{"compound": "gaseous In(AsH3)⁺", "system": "singlet, cation of: (arsine)indium", "method": "ωB97X-D3(BJ)", "Hirshfeld charge q(In) [e]": 0.69, "Hirshfeld charge on the arsine ligand [e]": 0.31}
{"compound": "gaseous InH2(OH)⁺", "system": "doublet, cation of: dihydrido(hydroxo)indium", "method": "ωB97X-D3(BJ)", "Hirshfeld charge q(In) [e]": 0.85, "Hirshfeld net atomic charge of each hydrogen atom bonded only to the central indium atom [e]": -0.04, "sum of Hirshfeld atomic charges over the OH ligand [e]": 0.23, "Hirshfeld spin population on the In atom": 0.01, "spin population (Hirshfeld) of each terminal hydrogen attached to the central indium": 0.01, "Hirshfeld spin on the coordinated OH group": 0.97}
{"compound": "gaseous InMe(dmae)", "system": "name: (2-dimethylaminoethoxo)(methyl)indium", "method": "ωB97X-D3(BJ)", "Hirshfeld charge q(In) [e]": 0.34, "total Hirshfeld charge of the methyl group [e]": -0.18, "Hirshfeld charge on the 2-dimethylaminoethoxo ligand [e]": -0.16, "Hirshfeld spin population on the In atom": 0.68, "Hirshfeld spin population on the methyl ligand": 0.19, "Hirshfeld spin population on the 2-dimethylaminoethoxo ligand": 0.13}
{"compound": "gaseous InClBr⁺", "system": "singlet, cation of: bromochloroindium", "method": "ωB97X-D3(BJ)", "Hirshfeld charge q(In) [e]": 0.96, "Hirshfeld charge q(Cl) [e]": -0.03, "Hirshfeld charge q(Br) [e]": 0.07}